LiVCoAl [F-43m] (-1.2% biaxial strain in the (001) plane) was studied in r²SCAN, where its E$_{strained}$ − E$_{unstrained}$ equals 3.101 meV per atom and its mean biaxial stress (tension positive) equals -3.575 GPa.

Within LDA, Mg2Si2PSbAs2 [C2] (-1.5% biaxial strain in the (001) plane) is found to have an E$_{strained}$ − E$_{unstrained}$ of 3.435 meV per atom and a mean biaxial stress (tension positive) of -1.546 GPa.

Within PET-OMAD-S (machine-learned potential), Mg$_{4}$Pt$_{3}$AuGa$_{2}$ [No. 5] (+2% (001) biaxial strain) is found to have an E$_{strained}$ − E$_{unstrained}$ of 6.034 meV per atom and a mean biaxial stress (tension positive) of 2.731 GPa.

Within GGA-PBEsol, GaAl$_{2}$PAs$_{2}$ [No. 119] (-2% uniaxial strain parallel to [001]) is found to have an E$_{strained}$ − E$_{unstrained}$ of 2.057 meV per atom and a uniaxial stress σ (positive in tension) of -1.440 GPa.

Within rigid-ion Morse (force field), CaAl$_{2}$O$_{4}$ [No. 11] (-2.4% uniaxial strain parallel to [100]) is found to have an E$_{strained}$ − E$_{unstrained}$ of 6.423 meV per atom and a uniaxial stress σ (positive in tension) of -8.498 GPa.

Ag2GeS3 [Cc] (+0.5% biaxial strain in the (010) plane) was studied in GGA-PBEsol, where its E$_{strained}$ − E$_{unstrained}$ equals 0.280 meV per atom and its mean biaxial stress (tension positive) equals 0.419 GPa.

Within SevenNet-l3i5 (machine-learned potential), In$_{2}$Al$_{3}$As$_{3}$P$_{2}$ [No. 160] (+0.5% (0001) biaxial strain) is found to have an E$_{strained}$ − E$_{unstrained}$ of 0.487 meV per atom and a mean biaxial stress (tension positive) of 0.629 GPa.

Within r²SCAN, BeCdSe$_{2}$ [No. 115] (+1% equibiaxial strain in (001), other strain components zero) is found to have an E$_{strained}$ − E$_{unstrained}$ of 1.604 meV per atom and a mean biaxial stress (tension positive) of 1.290 GPa.